Crystal & Case & Theory & Remark & Lower limit of log10 of the uptake-rate ratio Ru(0001)/Si$_2$N$_2$O at 150 °C & Lower limit of log10 of the uptake-rate ratio Ru(0001)/Si$_2$N$_2$O at 250 °C & Lower limit of log10 of the uptake-rate ratio Ru(0001)/Si$_2$N$_2$O at 350 °C & Upper limit of log10 of the uptake rate on Ru(0001) over that on Si$_2$N$_2$O at 150 °C & Upper limit of log10 of the uptake rate on Ru(0001) over that on Si$_2$N$_2$O at 250 °C & Upper limit of log10 of the uptake rate on Ru(0001) over that on Si$_2$N$_2$O at 350 °C \\
\hline
bare Ru(0001) versus amorphous Si2N2O with 1.7 NH2, 3.4 OH and 3.4 NH per nm² & initial uptake of (1-ethyl-1,4-cyclohexadiene)(ethylbenzene)ruthenium with no inhibitor, precursor at 10 Pa & transition-state theory on r2SCAN+rVV10 (no better than guessing on published processes) & this method missed its lab check on sticking probabilities; first steps on ideal surfaces, not a film's selectivity; one patch of a glass that a learned potential made; the limits are for a further step that takes 1 s or no time; the slab has a lower form; this approach missed its lab check on selectivity; uptake on Ru(0001) may be too high; uptake on Si2N2O may be too low & 13.5 & 12.3 & 11.4 & 15.8 & 16.6 & 17.2 \\